First-principles data

PdGe₄ (space group P4/nbm) / r2SCAN+rVV10 / average Bader volume of Pd: 17.7 Å^3 / average Bader volume of Ge: 18.1 Å^3
Y2Ni3CuAl4 (space group P-4m2) / r²SCAN / average Bader volume of Y: 15.5 Å^3 / average Bader volume of Ni: 24.5 Å^3 / average Bader volume of Cu: 20.4 Å^3 / average Bader volume of Al: 9.9 Å^3
Ni₄PdPt (space group Pmmm) / r²SCAN / average Bader volume of Ni: 10.6 Å^3 / average Bader volume of Pd: 14.8 Å^3 / average Bader volume of Pt: 16.3 Å^3
Fr₂RbBiF₆ (space group P2₁/c) / r²SCAN / average Bader volume of Fr: 42.5 Å^3 / average Bader volume of Rb: 25.3 Å^3 / average Bader volume of Bi: 17.3 Å^3 / average Bader volume of F: 18.5 Å^3
Ba2Ir2GeSi (space group P4mm) / r2SCAN+rVV10 / average Bader volume of Ba: 38.9 Å^3 / average Bader volume of Ir: 21.9 Å^3 / average Bader volume of Ge: 24.6 Å^3 / average Bader volume of Si: 21.3 Å^3
Bi₂Te₂O₇ (space group C2/m) / r²SCAN / average Bader volume of Bi: 21.3 Å^3 / average Bader volume of Te: 18.0 Å^3 / average Bader volume of O: 15.2 Å^3
C14 WBe2 (space group P63/mmc) / r²SCAN / average Bader volume of W: 21.8 Å^3 / average Bader volume of Be: 4.7 Å^3
SrNi(SO₄)₂ (space group R3̄) / r2SCAN+U / average Bader volume of Sr: 16.9 Å^3 / average Bader volume of Ni: 8.8 Å^3 / average Bader volume of S: 3.4 Å^3 / average Bader volume of O: 13.3 Å^3
Co₂AlGe (space group P4/mmm) / r²SCAN / average Bader volume of Co: 14.2 Å^3 / average Bader volume of Al: 5.4 Å^3 / average Bader volume of Ge: 12.7 Å^3
Y₂MnN₃ (space group Immm) / r²SCAN / average Bader volume of Y: 12.6 Å^3 / average Bader volume of Mn: 10.7 Å^3 / average Bader volume of N: 13.7 Å^3
RaBiBS4 (space group C2/m) / r2SCAN+rVV10 / average Bader volume of Ra: 30.2 Å^3 / average Bader volume of Bi: 24.7 Å^3 / average Bader volume of B: 4.0 Å^3 / average Bader volume of S: 30.3 Å^3
CaRh₄Sn₆ (space group I4̄2m) / r²SCAN / average Bader volume of Ca: 14.2 Å^3 / average Bader volume of Rh: 20.5 Å^3 / average Bader volume of Sn: 22.8 Å^3
Zr₂Ir₃Ga₉ (space group Cmcm) / r²SCAN / average Bader volume of Zr: 15.1 Å^3 / average Bader volume of Ir: 21.7 Å^3 / average Bader volume of Ga: 14.0 Å^3
Cu₅O₄(AsO₄)₂ (space group P1̄) / r²SCAN / average Bader volume of Cu: 8.7 Å^3 / average Bader volume of As: 7.9 Å^3 / average Bader volume of O: 13.4 Å^3
AgVICl6 (space group P1) / r2SCAN+rVV10 / average Bader volume of Ag: 20.8 Å^3 / average Bader volume of V: 9.1 Å^3 / average Bader volume of I: 36.9 Å^3 / average Bader volume of Cl: 28.8 Å^3
Sr₂Rh₃IrGa₄ (space group P4̄m2) / r²SCAN / average Bader volume of Sr: 17.6 Å^3 / average Bader volume of Rh: 22.9 Å^3 / average Bader volume of Ir: 23.7 Å^3 / average Bader volume of Ga: 15.6 Å^3
LaNiPdSn₂ (space group P4/nmm) / r²SCAN / average Bader volume of La: 23.1 Å^3 / average Bader volume of Ni: 16.6 Å^3 / average Bader volume of Pd: 23.0 Å^3 / average Bader volume of Sn: 22.7 Å^3
NaGaThCl₆ (space group P4₂nm) / r2SCAN+rVV10 / average Bader volume of Na: 9.4 Å^3 / average Bader volume of Ga: 23.1 Å^3 / average Bader volume of Th: 20.3 Å^3 / average Bader volume of Cl: 35.9 Å^3
NaCuAsO₄ (space group P2₁/c) / r2SCAN+U / average Bader volume of Na: 8.3 Å^3 / average Bader volume of Cu: 9.9 Å^3 / average Bader volume of As: 7.4 Å^3 / average Bader volume of O: 14.6 Å^3
ordered Cs₀.₅Na₀.₅AlBr₄ (space group R3̄) / r2SCAN+rVV10 / average Bader volume of Cs: 38.8 Å^3 / average Bader volume of Na: 9.8 Å^3 / average Bader volume of Al: 5.3 Å^3 / average Bader volume of Br: 40.9 Å^3
Na₈CmO₆ (space group P1̄) / r²SCAN / average Bader volume of Na: 8.8 Å^3 / mean Bader volume per curium atom: 16.4 Å^3 / average Bader volume of O: 19.6 Å^3
Y₅Pd₄In (space group P4/mmm) / r²SCAN / average Bader volume of Y: 16.0 Å^3 / average Bader volume of Pd: 27.7 Å^3 / average Bader volume of In: 33.3 Å^3
N₃SO₂F (space group Cc) / r2SCAN+rVV10 / average Bader volume of N: 13.7 Å^3 / average Bader volume of S: 4.1 Å^3 / average Bader volume of O: 17.0 Å^3 / average Bader volume of F: 15.6 Å^3
NiCoSnF6 (space group P312) / r2SCAN+U / average Bader volume of Ni: 8.8 Å^3 / average Bader volume of Co: 9.2 Å^3 / average Bader volume of Sn: 20.0 Å^3 / average Bader volume of F: 14.6 Å^3